Calculated properties

formula  case  method  remark  core-level Pt 4f7/2 binding energy (from the Fermi level, calibrated to one measured line) [eV]  core-level Pt 4f7/2 binding-energy shift (relative to the substrate's own line) [eV]
clean Pt(111) surface  surface Pt atom (bonded to 9 Pt, and to N of the adsorbate; 0.2 Å above the adsorbate-free surface's top heavy atom; one of 2 alike) beside the adsorbed product of the step SiMe3(NMe2) → SiMe3* + NMe2*, θ = 0.94 nm⁻²  PBEsol ΔSCF on r2SCAN+rVV10 geometries  its lab check passed, but had no case like this; the program warned about the relaxation's electronic state; the product may have lower forms  71.27  0.21